Rb4SeTe (R-3m), -3.6% biaxial strain in the (11-20) plane / r2SCAN (remark: without LO-TO splitting) / highest-frequency Γ mode without LO–TO splitting: 116 cm^-1
NaTe (C2/m) / PBEsol / volume: 30 Å3/atom
Pb3SnS4 (C2/m) / GAM / volume: 28 Å3/atom
SnGaZn2Sr (#44) / optB88-vdW / volume: 23 Å3/atom
Tl2SrBa2AsP3 (#8) / PBEsol / formation energy from the elements: -0.7 eV per atom
AuCuTlRbI4 (#5), +1% strain along the [100] axis, no transverse cell relaxation / r2SCAN (remark: without LO-TO splitting) / highest-frequency Γ mode without LO–TO splitting: 243 cm^-1
Rh9V2Hf (#164), +1.6% biaxial (0001) strain at constant perpendicular cell length / MACE-MPA-0 (machine-learned potential) (remark: without LO-TO splitting) / highest-frequency Γ mode without LO–TO splitting: 217 cm^-1
Hg5CdS2Se4 (#1), (001) plane strained biaxially by +0.5% / r2SCAN / lattice parameter a: 7.487 Å / b: 7.491 Å / cell length c: 7.439 Å / crystallographic density Dx: 7.303 g/cm³ / nearest-neighbor distance averaged over all atoms: 2.603 Å / shortest center-to-vertex distance in the Se coordination polyhedron: 2.665 Å